{"compound": "triclinic LiAgIn₂Se₃S", "space_group": "P1", "method": "HSE06", "calculated band gap Eg [eV]": 1.91}
{"compound": "orthorhombic LaGeN₂F", "space_group": "Cmcm", "system": "-1.6% uniaxial deformation along [100]", "method": "HSE06", "calculated band gap Eg [eV]": 2.64}
{"compound": "tetragonal Fe₃GaAl₂", "space_group": "P4/mmm", "system": "biaxially strained by -3.6% in the (001) plane, cell otherwise fixed", "method": "HSE06", "calculated band gap Eg [eV]": 0.00}
{"compound": "rhombohedral Ag₃TiF₇", "space_group": "R3m", "method": "DD-RSH-CAM", "calculated band gap Eg [eV]": 5.55}
{"compound": "orthorhombic NbW₃", "space_group": "Immm", "system": "under 4 GPa pressure", "method": "PBEsol", "calculated band gap Eg [eV]": 0.00}
{"compound": "tetragonal K₃VO₄", "space_group": "I4̄2m", "system": "biaxial ε∥ = -2%, (001) plane", "method": "HSE06", "calculated band gap Eg [eV]": 5.21}
{"compound": "Na2SrS2", "space_group": "P-3m1", "method": "LDA", "calculated band gap Eg [eV]": 2.94}
{"compound": "Hg3Zn3S5Se", "space_group": "P3m1", "method": "r²SCAN", "calculated band gap Eg [eV]": 0.72}
{"compound": "rhombohedral Ag₄CaSb₂", "space_group": "R3̄m", "method": "MS-PBEl", "calculated band gap Eg [eV]": 0.00}
{"compound": "monoclinic YAgTe₂", "space_group": "C2/m", "method": "PBEsol+SOC", "calculated band gap Eg [eV]": 0.20}
{"compound": "B8 BeS", "method": "HSE03", "calculated band gap Eg [eV]": 2.04, "experiment": "BeS (F-43m): band gap 5.5 eV"}
{"compound": "chalcopyrite ZnSnP₂", "space_group": "I4̄2d", "system": "-3% uniaxial deformation along [110]", "method": "HSE06", "calculated band gap Eg [eV]": 1.56, "experiment": "unstrained ZnSnP2 (chalcopyrite, I-42d): band gap 1.66 eV (at Γ)"}
{"compound": "trigonal SrZrCu₂Zn₂", "space_group": "P3̄m1", "method": "r2SCAN+SOC", "calculated band gap Eg [eV]": 0.00}
{"compound": "monoclinic Ca₂SnI₆", "space_group": "C2/m", "method": "optB86b-vdW", "calculated band gap Eg [eV]": 2.43}
{"compound": "monoclinic AuSn", "space_group": "P2/m", "method": "PBEsol", "calculated band gap Eg [eV]": 0.00, "experiment": "AuSn (B8_1, P63/mmc): band gap 0 eV (a metal, no gap)"}
{"compound": "monoclinic GaAl₃As₂PSb", "space_group": "Pm", "system": "biaxial ε∥ = +0.5%, (001) plane", "method": "TASK", "calculated band gap Eg [eV]": 1.08}